Calculated properties

CFeRuTe, freestanding sheet by PBE → net magnetization 0.35 μB/atom
CdO6TaV (#2), P-1 order with 67% unlike pairs by r²SCAN (remark: doubtful) → harmonic mean of the directional hole effective masses 1.439 m0
GeSi (#166) by LDA → mean atomic volume 20.9 Å3/atom
Ge3HfO9Ti2 (#99) by RPBE → electron effective mass m* 1.26 m0
MnMoP3Ta (#146) by SevenNet-0 (machine-learned potential) → lowest ω_opt(Γ) (< 0 if imaginary) 97.48 cm^-1
CdHgS3Zn (#156), -1.2% biaxial strain in the (0001) plane by r²SCAN → theoretical smallest direct gap 0.792 eV
Li8HfO6 (R-3), +3.6% biaxial strain in the (0001) plane by PBE → electron effective mass m* 0.66 m0
NbP (P63/mmc) by PBE → formation energy from the elements -0.68 eV atom⁻¹
C8Si5Zr3 (#81) by rSCAN → harmonic mean of the directional hole effective masses 0.815 m0
Cd2Sc (#141) by PBE → mean atomic volume 22.1 Å3/atom
BaO6SrTiZr (#47) by HSE06 → theoretical smallest direct gap 3.779 eV
NaAgCuF4 (Pc), +4.5% shear strain between [010] and [001] by PBEsol+U (remark: doubtful) → harmonic mean of the directional hole effective masses 5.629 m0
GeSi11 (#115) by PET-OMat-S (machine-learned potential) → mean atomic volume 20.7 Å3/atom
HfO8SiSnTi (#119) by PBEsol → harmonic mean of the directional hole effective masses 1.443 m0
Mo3N4Ta3 (#99) by PBE → formation energy from the elements -0.74 eV atom⁻¹
AlInO5Zn2 (#194), -1% biaxial strain in the (0001) plane by r²SCAN → unit cell dimension a 3.217 angstrom, c lattice constant 22.52 angstrom, density 5.801 g/cc, mean nearest-neighbour (NN) spacing 1.944 angstrom, shortest Al nearest-neighbour distance 1.857 angstrom, longest Al–X distance (X = first-shell neighbor) 1.887 angstrom [experiment: unstrained AlInO5Zn2 ((1,2)-type, P63/mmc): a = 3.295, c = 22.56 Å]
Bi4GeTe7 (#164), at 1 GPa by LDA → harmonic mean of the directional hole effective masses 0.060 m0
cubic BaO3Ti (#221), -4.5% biaxial strain in the (001) plane by PBE (remark: doubtful) → harmonic mean of the directional hole effective masses 1.171 m0
RuO4 (C2/c), +0.8% uniaxial strain along [001] by rev-vdW-DF2 → electron effective mass m* 2.49 m0
AuAl (Fd-3m) by SCAN → mean atomic volume 16.4 Å3/atom
Ge3Ni6Si3Ta (#187) by PBEsol → mean atomic volume 12.3 Å3/atom
SSe3Sn4 (#6) by r2SCAN+rVV10 → electron effective mass m* 0.24 m0
Te4TiW, freestanding sheet by PBEsol → formation energy from the elements -0.26 eV atom⁻¹
Ni4GaAl3 (P4/mmm) by PET-OMat-S (machine-learned potential) → polycrystalline shear modulus in the Voigt-Reuss-Hill approximation 65.89 GPa, aggregate Young's modulus Y (VRH) 173.4 GPa, C11 196.7 GPa, C12 136.4 GPa, C13 137.3 GPa, C33 196.5 GPa